r2SCAN with semicore states gives a Ga atom (bonded to 4 O at 1.81 to 1.87 Å) (the lower in coupling of 2 such) in InGaZnO4 in the amorphous phase (pristine, quenched model 5) (remark: such values missed their lab check; a learned potential made the glass) a C_Q (e²qQ/h) of ⁷¹Ga of 16.4 MHz.